{"compound": "monoclinic Mo3Ni2", "space_group": "No. 12", "method": "HISS", "computed band gap [eV]": 0.00}
{"compound": "tetragonal ordered AlP0.75As0.25", "space_group": "No. 115", "system": "uniaxial strain ∥ [100]: -0.8%", "method": "PBEsol", "computed band gap [eV]": 1.18}
{"compound": "tetragonal BaMg2AgGe", "space_group": "No. 107", "method": "HSE06", "computed band gap [eV]": 0.00}
{"compound": "MgIr3", "space_group": "Imm2", "system": "-1.5% biaxial strain in the (001) plane", "method": "PBEsol", "computed band gap [eV]": 0.00}
{"compound": "tetragonal ZrGeO4", "space_group": "No. 141", "system": "biaxially strained by -1% in the (001) plane", "method": "r2SCAN+rVV10", "computed band gap [eV]": 5.12}
{"compound": "orthorhombic MgInIBrCl", "space_group": "No. 47", "method": "TPSSh", "computed band gap [eV]": 2.82}
{"compound": "tetragonal NaCa2AsO", "space_group": "No. 123", "system": "keeping the NaCa2SbO lattice", "method": "r2SCAN+D3(BJ)", "computed band gap [eV]": 1.42}
{"compound": "rhombohedral GeSc2Te4", "space_group": "No. 166", "method": "r2SCAN+SOC", "computed band gap [eV]": 0.77}
{"compound": "SrV2PdO8", "space_group": "P-3", "method": "SOGGA11", "computed band gap [eV]": 1.92}
{"compound": "tetragonal Hf2TaC2N", "space_group": "No. 107", "method": "HSE06", "computed band gap [eV]": 0.00}
{"compound": "SrCO3", "space_group": "R3m", "system": "+1.5% uniaxial strain along [0001], other dimensions held", "method": "BEEF-vdW", "computed band gap [eV]": 4.51}
{"compound": "trigonal Cd2Mn2SeTe3", "space_group": "No. 156", "method": "PBEsol", "remark": "not the ground state", "computed band gap [eV]": 0.19}
{"compound": "trigonal HfNb2C2N", "space_group": "No. 156", "method": "TPSS", "computed band gap [eV]": 0.00}
{"compound": "tetragonal MgCdZn2Te4", "space_group": "No. 82", "method": "TASK", "computed band gap [eV]": 2.75}
{"compound": "tetragonal MoRu2Ni", "space_group": "No. 123", "method": "HSE06", "computed band gap [eV]": 0.00}
{"compound": "rhombohedral NaLi2Sb", "space_group": "No. 160", "system": "keeping the NaLi2As lattice", "method": "PBEsol+D3", "computed band gap [eV]": 0.15}
{"compound": "orthorhombic BiAsOS2", "space_group": "No. 46", "method": "PBEsol", "computed band gap [eV]": 0.57}
{"compound": "rhombohedral Zn3InAlS6", "space_group": "No. 160", "system": "keeping the Zn3GaAlS6 lattice", "method": "HSE06+D3(BJ)", "computed band gap [eV]": 1.17}
{"compound": "hexagonal Li3Sb", "space_group": "P63/mmc", "method": "LC-ωPBE", "computed band gap [eV]": 4.82, "experiment": "band gap 1.0 eV (hexagonal, n-type)"}
{"compound": "tetragonal NbPt2", "space_group": "No. 139", "method": "r²SCAN", "computed band gap [eV]": 0.00}
{"compound": "gamma′-Co4N", "system": "biaxially strained by +3% in the (111) plane", "method": "TASK", "computed band gap [eV]": 0.00}
{"compound": "monoclinic V4CN", "space_group": "No. 12", "method": "HSE06", "computed band gap [eV]": 0.00}
{"compound": "cubic LiTaIrIn", "space_group": "No. 216", "system": "keeping the LiTaIrAl lattice", "method": "HSE06", "computed band gap [eV]": 1.60}
{"compound": "trigonal Se", "space_group": "P3121", "system": "-2% biaxial strain in the (0001) plane", "method": "SOGGA", "computed band gap [eV]": 0.65, "experiment": "unstrained Se (P3121): band gap 1.8 eV (298 K)"}